When amorphous Te57Ge24Ga19 is calculated with r2SCAN with HSE06's shift (remark: a learned potential made the glass), the index of refraction at 1550 nm is 3.974.

We ran r2SCAN with HSE06's shift on amorphous Ge35Sb34Se31 (remark: a learned potential made the glass) and found that its index of refraction at 1550 nm is 4.620.

When amorphous Se82Si18 is calculated with r2SCAN with HSE06's shift (remark: a learned potential made the glass), the index of refraction at 1550 nm is 2.333.

We ran r2SCAN with HSE06's shift on amorphous S52Sb34In14 (remark: a learned potential made the glass) and found that its index of refraction at 1550 nm is 3.565.

When amorphous Se68Si22S10 is calculated with r2SCAN with HSE06's shift (remark: a learned potential made the glass), the index of refraction at 1550 nm is 2.193.

When amorphous Se55Sb22As13P10 is calculated with r2SCAN with HSE06's shift (remark: a learned potential made the glass), the index of refraction at 1550 nm is 3.123.

We ran r2SCAN with HSE06's shift on amorphous As31Ge14Te55 (remark: a learned potential made the glass) and found that its index of refraction at 1550 nm is 4.256.

When amorphous Ge49Se40Te11 is calculated with r2SCAN with HSE06's shift (remark: a learned potential made the glass), the index of refraction at 1550 nm is 3.908.

When amorphous Se88P12 is calculated with r2SCAN with HSE06's shift (remark: a learned potential made the glass), the index of refraction at 1550 nm is 2.663.

When amorphous Si25Se60Te15 is calculated with r2SCAN with HSE06's shift (remark: a learned potential made the glass), the index of refraction at 1550 nm is 2.381.

We ran r2SCAN with HSE06's shift on amorphous Sb55Te32Ge13 (remark: a learned potential made the glass) and found that its index of refraction at 1550 nm is 5.677.

When amorphous In6Se67S27 is calculated with r2SCAN with HSE06's shift (remark: a learned potential made the glass), the index of refraction at 1550 nm is 2.526.

When amorphous Si5Te77Se18 is calculated with r2SCAN with HSE06's shift (remark: a learned potential made the glass), the index of refraction at 1550 nm is 4.460.

We ran r2SCAN with HSE06's shift on amorphous Se79Ga13In8 (remark: a learned potential made the glass) and found that its index of refraction at 1550 nm is 2.793.

When amorphous Ge49Te28Se23 is calculated with r2SCAN with HSE06's shift (remark: a learned potential made the glass), the index of refraction at 1550 nm is 4.347.

We ran r2SCAN with HSE06's shift on amorphous As29Ge28Te23Se20 (remark: a learned potential made the glass) and found that its index of refraction at 1550 nm is 3.717.